Q: What does LDA give for Cd2AsCl in P3m1, No. 156 (remark: without LO-TO splitting)?
A: The highest-frequency Γ mode without LO–TO splitting is 229 1/cm.

Q: What does rigid-ion Morse (force field) give for SnMg4SiO8 in P3m1, No. 156 (uniaxially strained by +1.5% along [0001])?
A: The volume is 12 Å^3/atom.

Task: estimate the PBE result for LaCo2BO6 in R32.
Answer: enthalpy of formation -1.6 eV per atom

Q: What does PBEsol give for InLiO in P4/mmm?
A: The volume is 13 Å^3/atom.

Q: What does PBE give for otavite (CdCO3) in R-3c?
A: The calculated lowest direct bandgap is 3.581 eV.

Q: What does LAK give for Cd2SeTe in R3m (+1% biaxial strain in the (0001) plane)?
A: The calculated lowest direct bandgap is 0.806 eV.

Q: What does MACE-MPA-0 (machine-learned potential) give for CoFeReTi in P4mm, No. 99 (remark: doubtful: it relaxed to a cell whose proportions differ from the given one's by over 8%)?
A: The enthalpy of formation is -0.1 eV per atom.

Task: estimate the PBE+D3(BJ) result for α-titanium nitride bromide (remark: doubtful).
Answer: hole conductivity effective mass (directional harmonic mean) 0.295 m0

Q: What does PBE give for Re3SSe4Te in Cm?
A: The calculated band gap is 0.0 eV.

Q: What does PBEsol give for VWHf2O8 in Cmmm, No. 65 ((100)-plane biaxial strain: +1%)?
A: The calculated band gap is 0.0 eV.

Task: estimate the PBE result for Cd3HgS4 in Pm, No. 6 (at 4.5 GPa).
Answer: effective mass of electrons 0.10 m0

Task: estimate the PBE result for PdBaF4 in I4/mcm, No. 140 ((110)-plane biaxial strain: -1.5%).
Answer: calculated lowest direct bandgap 1.306 eV

Task: estimate the PBE result for NbAuNa2O4 in P-6m2, No. 187.
Answer: mass density 5.365 g cm⁻³, avg. NN distance rNN 2.072 Å, length of lattice vector a 3.635 Å, cell parameter along the c axis 10.82 Å and average nearest-neighbor distance at the 3-coordinate Au site 2.098 Å

Q: What does PBEsol give for a two-dimensional crystal of MoO3 (molybdenum trioxide) (in-plane εxx = εyy = +1.2%)?
A: The E_vac − E_VBM is 8.5 eV.

Task: estimate the MACE-MPA-0 (machine-learned potential) result for HfZrS4 in P-4m2, No. 115.
Answer: enthalpy of formation -1.3 eV per atom

Task: estimate the PET-OMat-S (machine-learned potential) result for Cu6InBi in Pmm2 (+1.2% biaxial strain in the (001) plane).
Answer: volume 15 Å^3/atom